Calculated properties

fcc Cu [111]-tilt asymmetric GB (-1 7 -6)/(-2 3 -1) (33.3°); GGA-PBEsol (remark: not checked against measurements); grain boundary formation energy 1.06 J/m^2
Σ55 (756)[11-2] symmetric tilt grain boundary in fcc Al; RPBE (remark: the same calculation in r2SCAN missed its lab check); σGB (grain boundary energy) 0.414 J/m^2
(-211) twin boundary of monoclinic ZrO2; HSE06 hybrid DFT (remark: not checked against measurements; a lower structure may exist); σGB (grain boundary energy) 1.355 J/m^2
fcc-Ir Σ9 ATGB with boundary planes (11 11 -1) and (-1-11) and rotation axis [1-10]; r2SCAN meta-GGA (remark: this method missed its lab check); grain boundary formation energy 1.5 J/m^2; excess volume per area, ΔV/A 0.32 Å
(11-27)/(11-27) symmetric tilt interface with common [1-100] axis between two grains of hcp Hf; GGA-PBEsol (remark: the same calculation in r2SCAN missed its lab check; may depend on the cell's size); σGB (grain boundary energy) 0.907 J/m^2
Σ65 (970)[001] symmetric tilt grain boundary in bcc W; RPBE (remark: the same calculation in r2SCAN missed its lab check); σGB (grain boundary energy) 1.825 J/m^2
[1-10] asymmetric tilt grain boundary Σ11 (77-1)//(-5-57) of fcc rhodium; RPBE (remark: the same calculation in r2SCAN missed its lab check); σGB (grain boundary energy) 1.143 J/m^2
asymmetric 43.1° grain boundary (3 -15 5)/(13 -9 3) (Σ37) in CsCl-type NiAl; RPBE (remark: not checked against measurements); grain boundary formation energy 1.14 J/m^2
the (211) twin boundary in β-Sn; RPBE (remark: the same calculation in r2SCAN missed its lab check; a lower structure may exist; may depend on the cell's size; sensitive to the k-points); σGB (grain boundary energy) 0.079 J/m^2
symmetric tilt grain boundary (111)[1-10] of C11b-type MoSi2; r2SCAN meta-GGA (remark: not checked against measurements); grain boundary formation energy 2.078 J/m^2; excess volume per area, ΔV/A 0.29 Å
Σ99 (771)[1-10] symmetric tilt grain boundary in fcc Au; r2SCAN meta-GGA (remark: this method missed its lab check; a lower structure may exist; may depend on the cell's size); grain boundary formation energy 0.268 J/m^2; excess volume per area, ΔV/A 0.25 Å
asymmetric 35.4° grain boundary (1 -4 1)/(-11 -4 5) (Σ27) in CsCl-type RhAl; RPBE (remark: not checked against measurements); grain boundary formation energy 1.49 J/m^2